Calculations on a Ga atom (bonded to 4 O; 3.88 Å from the defect) at an O vacancy holding one H (charge +1; as H on metal; the missing O was bonded to 2 In, 1 Ga and 1 Zn; nearest metals Ga at 1.8 Å, Zn at 2.0 Å, In at 2.5 Å, In at 3.1 Å and In at 3.7 Å) in low-density a-InGaZnO4 model with ρ = 5.24 g·cm⁻³ with HSE06 on r2SCAN geometries (remark: such values missed their lab check; a learned potential made the glass) yield a ⁷¹Ga QCC (C_Q) of 26.2 MHz. Calculations on a Ga atom (bonded to 5 O at 1.88 to 2.08 Å) in amorphous oxide with a metal composition of In:Ga:Zn = 2:2:1 (sample 6, generated by quenching, no defect introduced) with r2SCAN meta-GGA (remark: such values missed their lab check; a learned potential made the glass) yield a ⁷¹Ga QCC (C_Q) of 13.7 MHz and a η (EFG) of 0.71. Calculations on a Ga atom (bonded to 5 O; 3.91 Å from the defect) at an O vacancy holding two H (charge +2; as one H on metal and a hydroxyl; the missing O was bonded to 2 In, 1 Ga and 1 Zn; nearest metals Ga at 1.7 Å, In at 2.2 Å, Zn at 2.6 Å, In at 2.7 Å and Ga at 3.7 Å) in amorphous In-Ga-Zn oxide (In:Ga:Zn = 1:3:2) with HSE06 on r2SCAN geometries (remark: such values missed their lab check; a learned potential made the glass) yield a ⁷¹Ga QCC (C_Q) of -13.2 MHz. Calculations on a Ga atom (bonded to 4 O; 3.26 Å from the defect) at interstitial H (charge -1; as a hydroxyl; nearest metals Ga at 2.4 Å, Zn at 2.4 Å, Ga at 2.7 Å, Ga at 2.8 Å and Ga at 2.8 Å) in amorphous Ga-Zn mixed oxide with a molar Ga-to-Zn ratio of 1:1 with HSE06 on r2SCAN geometries (remark: such values missed their lab check; a learned potential made the glass; metals trap two of the electrons, and in HSE06 such forms are almost never as stable as charge +1; includes a lasting rearrangement of the glass) yield a ⁷¹Ga QCC (C_Q) of 12.7 MHz. Calculations on a Ga atom (bonded to 5 O at 1.84 to 1.99 Å) in Ga2O3 (amorphous) (sample 3, generated by quenching, no defect introduced) with r2SCAN with semicore states (remark: such values missed their lab check; a learned potential made the glass) yield a ⁷¹Ga QCC (C_Q) of -18.7 MHz. Calculations on a Ga atom (bonded to 4 O; 3.57 Å from the defect) at interstitial H (charge -1; as H on metal; nearest metals Ga at 1.6 Å, Ga at 2.1 Å, Ga at 3.0 Å, Ga at 3.1 Å and Zn at 3.3 Å) in amorphous Ga-Zn mixed oxide with a molar Ga-to-Zn ratio of 5:1 with LAK on r2SCAN geometries (remark: such values missed their lab check; a learned potential made the glass; usually not the lowest form at this charge; includes a lasting rearrangement of the glass) yield a ⁷¹Ga QCC (C_Q) of 15.2 MHz. With HSE06 on r2SCAN geometries, we obtain for a Ga atom (bonded to 4 O; 3.69 Å from the defect) at an O vacancy holding one H (charge +1; as H on metal; the missing O was bonded to 1 In and 2 Ga; nearest metals Ga at 1.8 Å, In at 2.2 Å, Ga at 2.9 Å, Ga at 3.4 Å and Ga at 3.6 Å) in amorphous oxide with a metal composition of In:Ga:Zn = 2:3:1 (remark: such values missed their lab check; a learned potential made the glass; includes a lasting rearrangement of the glass) a ⁷¹Ga QCC (C_Q) of -26.9 MHz. Calculations on a Ga atom (bonded to 4 O; 3.70 Å from the defect) at interstitial H (charge -1; as H on metal; nearest metals Ga at 1.7 Å, In at 2.0 Å, Ga at 2.7 Å, In at 3.3 Å and In at 3.3 Å) in amorphous In-Ga oxide (In:Ga = 1:1) with r2SCAN meta-GGA (remark: such values missed their lab check; a learned potential made the glass; usually not the lowest form at this charge; the sign means little, as η is near 1) yield a ⁷¹Ga QCC (C_Q) of 12.5 MHz and a η (EFG) of 0.90. With HSE06 on r2SCAN geometries, we obtain for a Ga atom (bonded to 4 O; 3.84 Å from the defect) at an O vacancy holding two H (charge +2; as one H on metal and a hydroxyl; the missing O was bonded to 2 In and 2 Ga; nearest metals Ga at 1.8 Å, Ga at 2.2 Å, In at 2.4 Å, In at 2.5 Å and Zn at 3.5 Å) in amorphous oxide with a metal composition of In:Ga:Zn = 4:2:3 (remark: such values missed their lab check; a learned potential made the glass) a ⁷¹Ga QCC (C_Q) of -10.7 MHz. With r2SCAN meta-GGA, we obtain for a Ga atom (bonded to 4 O; 3.02 Å from the defect) at an O vacancy (charge +2; the missing O was bonded to 2 In and 1 Ga; nearest metals In at 2.0 Å, In at 2.4 Å, Ga at 2.6 Å, Ga at 3.0 Å and Ga at 3.4 Å) in amorphous oxide with a metal composition of In:Ga:Zn = 3:2:1 (remark: such values missed their lab check; a learned potential made the glass) a ⁷¹Ga QCC (C_Q) of -11.9 MHz and a η (EFG) of 0.38. Calculations on a Ga atom (bonded to 4 O; 3.48 Å from the defect) at an O vacancy holding two H (charge 0; as two H on metals; the missing O was bonded to 1 In, 2 Ga and 1 Zn; nearest metals Zn at 1.9 Å, Ga at 2.0 Å, In at 2.2 Å, Ga at 3.0 Å and Ga at 3.2 Å) in amorphous In-Ga-Zn oxide (In:Ga:Zn = 1:2:1) with HSE06 on r2SCAN geometries (remark: such values missed their lab check; a learned potential made the glass; includes a lasting rearrangement of the glass) yield a ⁷¹Ga QCC (C_Q) of 23.4 MHz. With r2SCAN meta-GGA, we obtain for a Ga atom (with a share of the trapped electrons; neighbours O at 1.85, 1.87 and 1.98 Å; nearest metal Ga at 2.60 Å; 1.66 Å from the defect) at an O vacancy (charge 0; the missing O was bonded to 2 Ga and 1 Zn; nearest metals Ga at 1.5 Å, Ga at 1.7 Å, Zn at 2.2 Å, Ga at 3.2 Å and Ga at 3.3 Å) in amorphous Ga-Zn mixed oxide with a molar Ga-to-Zn ratio of 2:1 (remark: such values missed their lab check; a learned potential made the glass) a ⁷¹Ga QCC (C_Q) of 23.6 MHz and a η (EFG) of 0.49.